zinc blende AlN with compensating vacancies on 2.08% of the cation sites and compensating vacancies on 2.08% of the N sites, stress-free, Al47N47 cell by HSE06 on r²SCAN+rVV10 geometries (remark: not checked against measurements) → highest filled level relative to the wurtzite phase's (aligned at the anions) 0.30 eV, lowest empty level relative to the wurtzite phase's (aligned at the anions) -0.67 eV
rock salt Al0.83Sc0.17N with Ga on 50% of the cation sites, stress-free, one quasi-random Ga24Al16Sc8N48 cell by HSE06 on r²SCAN+rVV10 geometries (remark: not checked against measurements) → highest filled level relative to the wurtzite phase's (aligned at the anions) 0.66 eV, lowest empty level relative to the wurtzite phase's (aligned at the anions) -0.29 eV
zinc blende GaN with Sc on 16.7% of the cation sites, stress-free, one quasi-random Ga40Sc8N48 cell by HSE06 on r²SCAN+rVV10 geometries (remark: not checked against measurements) → highest filled level relative to the wurtzite phase's (aligned at the anions) -0.04 eV, lowest empty level relative to the wurtzite phase's (aligned at the anions) -0.08 eV
NaCl-type AlN with Sc substituting 41.7% of the cations, cell and ions relaxed to zero stress, single Al28Sc20N48 SQS cell by HSE06 on r²SCAN+rVV10 geometries (remark: not checked against measurements) → highest filled level relative to the wurtzite phase's (aligned at the anions) 1.13 eV, lowest empty level relative to the wurtzite phase's (aligned at the anions) -1.09 eV
layered hexagonal Al0.67Sc0.33N alloyed with La (16.7% of the cation sublattice), flat layers imposed, cell and ions relaxed to zero stress, single Al24Sc16La8N48 SQS cell by HSE06 on r²SCAN+rVV10 geometries (remark: not checked against measurements) → highest filled level relative to the wurtzite phase's (aligned at the anions) 0.55 eV, lowest empty level relative to the wurtzite phase's (aligned at the anions) -0.57 eV
layered hexagonal Al0.75Sc0.25N alloyed with La (12.5% of the cation sublattice), flat layers imposed, cell and ions relaxed to zero stress, single Al30Sc12La6N48 SQS cell by HSE06 on r²SCAN+rVV10 geometries (remark: not checked against measurements) → highest filled level relative to the wurtzite phase's (aligned at the anions) 0.44 eV, lowest empty level relative to the wurtzite phase's (aligned at the anions) -0.43 eV
rock-salt Al0.75Sc0.25N with 12.5% Si substitution and 4.17% compensating cation vacancies (both per cation site), cell and ions relaxed to zero stress, single Al28Sc12Si6N48 SQS cell by HSE06 on r²SCAN+rVV10 geometries (remark: not checked against measurements) → highest filled level relative to the wurtzite phase's (aligned at the anions) -0.03 eV, lowest empty level relative to the wurtzite phase's (aligned at the anions) -0.95 eV
layered hexagonal Al0.83Sc0.17N alloyed with Lu (2.08% of the cation sublattice), flat layers imposed, cell and ions relaxed to zero stress, single Al39Sc8LuN48 SQS cell by HSE06 on r²SCAN+rVV10 geometries (remark: not checked against measurements) → highest filled level relative to the wurtzite phase's (aligned at the anions) 1.35 eV, lowest empty level relative to the wurtzite phase's (aligned at the anions) -0.32 eV
zinc blende AlN co-doped with 16.7% Mg and 16.7% Hf on the cation sites, cell and ions relaxed to zero stress, single Al32Mg8Hf8N48 SQS cell by HSE06 on r²SCAN+rVV10 geometries (remark: not checked against measurements) → highest filled level relative to the wurtzite phase's (aligned at the anions) -0.38 eV, lowest empty level relative to the wurtzite phase's (aligned at the anions) -0.60 eV
silicon-doped, cation-deficient Al0.67Sc0.33N, hexagonal BN-like polymorph with planarity enforced, 12.5% dopant and 4.17% compensating vacancies on cation sites, cell and ions relaxed to zero stress, single Al24Sc16Si6N48 SQS cell by HSE06 on r²SCAN+rVV10 geometries (remark: not checked against measurements) → highest filled level relative to the wurtzite phase's (aligned at the anions) 0.38 eV, lowest empty level relative to the wurtzite phase's (aligned at the anions) -0.17 eV
NaCl-type ZnO with Mg substituting 75% of the cations, cell and ions relaxed to zero stress, single Mg36Zn12O48 SQS cell by HSE06 on r²SCAN+rVV10 geometries (remark: not checked against measurements) → highest filled level relative to the wurtzite phase's (aligned at the anions) 0.65 eV, lowest empty level relative to the wurtzite phase's (aligned at the anions) 1.17 eV
Al0.67Sc0.33N in the sodium chloride structure with Be occupying 2.08% of the cation positions and O occupying 2.08% of the anion positions, cell and ions relaxed to zero stress, single Al31Sc16BeN47O SQS cell by HSE06 on r²SCAN+rVV10 geometries (remark: not checked against measurements) → highest filled level relative to the wurtzite phase's (aligned at the anions) 1.11 eV, lowest empty level relative to the wurtzite phase's (aligned at the anions) -0.87 eV
rock salt Al0.75Sc0.25N with Y on 4.17% of the cation sites, stress-free, one quasi-random Al34Sc12Y2N48 cell by HSE06 on r²SCAN+rVV10 geometries (remark: not checked against measurements) → highest filled level relative to the wurtzite phase's (aligned at the anions) 1.18 eV, lowest empty level relative to the wurtzite phase's (aligned at the anions) -0.90 eV
NaCl-type AlN with Sc substituting 29.2% of the cations, cell and ions relaxed to zero stress, single Al34Sc14N48 SQS cell by HSE06 on r²SCAN+rVV10 geometries (remark: not checked against measurements) → highest filled level relative to the wurtzite phase's (aligned at the anions) 1.14 eV, lowest empty level relative to the wurtzite phase's (aligned at the anions) -0.82 eV
La-doped zinc-blende Al0.83Sc0.17N (4.17% of cations replaced), cell and ions relaxed to zero stress, single Al38Sc8La2N48 SQS cell by HSE06 on r²SCAN+rVV10 geometries (remark: not checked against measurements) → highest filled level relative to the wurtzite phase's (aligned at the anions) -0.07 eV, lowest empty level relative to the wurtzite phase's (aligned at the anions) -0.75 eV
layered hexagonal (held flat) GaN with Zn on 4.17% of the cation sites and Nb on 2.08% of the cation sites, stress-free, one quasi-random Ga45Zn2NbN48 cell by HSE06 on r²SCAN+rVV10 geometries (remark: not checked against measurements) → highest filled level relative to the wurtzite phase's (aligned at the anions) 0.36 eV, lowest empty level relative to the wurtzite phase's (aligned at the anions) -0.01 eV